Task: estimate the rSCAN result for a sheet of WSSe (remark: doubtful).
Answer: ionization potential 6.00 eV

Q: What does PBEsol give for a neutral P-site vacancy in AlGaPSb (#156) (36 atoms per supercell)?
A: The mean outward shift of the defect site's first shell of neighbours is -0.516 Å and the largest shift of a host atom is 1.843 Å.

Q: What does PBEsol give for the (100) facet of ordered Sn0.5Ge0.5 (#53) (hydrogen-terminated film, 8.6 Å thick)?
A: The ionization potential is 4.49 eV.

Q: What does PET-MAD-S 1.6 (machine-learned potential) give for the titanium molybdenum silicide TiMoSi2 (#31) (remark: doubtful: it relaxed to a cell whose proportions differ from the given one's by over 8%)?
A: The lowest optical phonon at the zone centre (negative if imaginary) is 175.8 cm⁻¹.